{"compound": "Co₂PtAl (100) surface", "space_group": "No. 139", "system": "7.3 Å thin film", "method": "PBEsol", "magnetization M [μB per atom]": 0.7}
{"compound": "RhCoNiAl₃", "space_group": "No. 71", "method": "WC", "magnetization M [μB per atom]": 0.1}
{"compound": "CoCu", "space_group": "C2/m", "system": "(100) surface, 20.6 Å film", "method": "PBE", "magnetization M [μB per atom]": 0.8}
{"compound": "CrNiTe₂", "system": "(11-20) slab, thickness: approx. 8 Å", "method": "PBEsol", "magnetization M [μB per atom]": 0.7}
{"compound": "Cr₄S₃OBr₄", "system": "ultrathin sheet", "method": "PBEsol", "magnetization M [μB per atom]": 1.0}
{"compound": "L21 VCo₂Al (110) surface", "system": "6.0 Å thin film", "method": "PBEsol", "magnetization M [μB per atom]": 0.0}
{"compound": "Fe₃Ge₂", "space_group": "No. 187", "method": "LDA", "magnetization M [μB per atom]": 1.1, "experiment": "Fe1.5Ge (alloy, Ni2In type, P63/mmc): saturation moment per atom = 0.84 μB"}
{"compound": "Mn₂FeNi (110) surface", "space_group": "No. 99", "system": "3.5 Å thin film", "method": "PBEsol", "magnetization M [μB per atom]": 2.7}
{"compound": "zinc oxide", "system": "(10-10) slab, thickness ~11 Å, Ni replacing the outermost Zn atoms", "method": "PBE", "magnetization M [μB per atom]": 0.2}
{"compound": "VTaO4", "space_group": "Cmmm", "method": "PBE", "magnetization M [μB per atom]": 0.3}
{"compound": "MnCo (110) surface", "space_group": "No. 221", "system": "9.9 Å thin film", "method": "LDA", "magnetization M [μB per atom]": 1.9}
{"compound": "NiFe (10-11) surface", "space_group": "No. 166", "system": "8.5 Å thin film", "method": "PBEsol", "magnetization M [μB per atom]": 1.6}
{"compound": "Rb₂NaCoF₆", "space_group": "No. 225", "method": "PBE", "magnetization M [μB per atom]": 0.4}
{"compound": "PdNiAg₂", "space_group": "No. 47", "method": "PBE", "magnetization M [μB per atom]": 0.1}
{"compound": "Co₃Au", "space_group": "No. 221", "method": "PBE", "magnetization M [μB per atom]": 1.3}
{"compound": "B2 CoFe", "space_group": "Pm-3m", "system": "(110) surface, 4.0 Å film", "method": "LDA", "magnetization M [μB per atom]": 2.3}
{"compound": "delafossite PdCoO₂ (11-20) surface", "space_group": "No. 166", "system": "5.6 Å thin film", "method": "PBEsol", "magnetization M [μB per atom]": 0.2}
{"compound": "Fe₃Co₃NiPd₂ (10-10) surface", "space_group": "No. 157", "system": "3.8 Å thin film", "method": "PBEsol", "remark": "doubtful", "magnetization M [μB per atom]": 1.7}
{"compound": "Heusler VMn₂Al (110) surface", "space_group": "No. 225", "system": "4.1 Å thin film", "method": "PBE", "remark": "doubtful", "magnetization M [μB per atom]": 0.7}
{"compound": "LiCrSSe", "space_group": "R3m", "system": "(11-20) surface, 3.6 Å film", "method": "vdW-DF-cx", "magnetization M [μB per atom]": 0.8}
{"compound": "NiCu (110) surface", "space_group": "No. 129", "system": "3.5 Å thin film", "method": "PBEsol", "remark": "doubtful", "magnetization M [μB per atom]": 0.3}
{"compound": "MnS2", "space_group": "Fd-3m", "system": "(001) surface, 9.3 Å film", "method": "LDA", "magnetization M [μB per atom]": 0.9}
{"compound": "PdNi", "system": "(100) slab, ~13 Å slab cut parallel to {111} of the cubic parent structure, with Pt occupying the outermost Pd sites", "method": "PBEsol", "magnetization M [μB per atom]": 0.5}
{"compound": "Zr₃VN₄", "space_group": "No. 65", "method": "PBE", "magnetization M [μB per atom]": 0.1}
{"compound": "CoPdNi", "system": "(11-20) slab, thickness ~8 Å, In replacing the outermost Pd atoms", "method": "r2SCAN", "magnetization M [μB per atom]": 0.9}
{"compound": "V₂CO₂", "space_group": "No. 119", "method": "PBE+D3(BJ)", "magnetization M [μB per atom]": 0.2}
{"compound": "TiAlO₃ (11-20) surface", "space_group": "No. 161", "system": "7.4 Å thin film", "method": "PBEsol", "magnetization M [μB per atom]": 0.2}
{"compound": "cubic V₄GaS₈ (001) surface", "system": "14.4 Å thin film", "method": "PBEsol", "magnetization M [μB per atom]": 0.3}
{"compound": "CoAu", "space_group": "P4/mmm", "system": "(110) surface, 9.8 Å film", "method": "PBE", "magnetization M [μB per atom]": 0.9}
{"compound": "Fe₅Ni", "space_group": "No. 65", "method": "PBEsol", "magnetization M [μB per atom]": 1.9}
{"compound": "TiNbO₄ (100) surface", "space_group": "No. 119", "system": "3.9 Å thin film", "method": "revPBE", "magnetization M [μB per atom]": 0.0}
{"compound": "rutile-type vanadium(II) fluoride (001) surface", "system": "4.9 Å thin film", "method": "PBE+U", "magnetization M [μB per atom]": 1.0}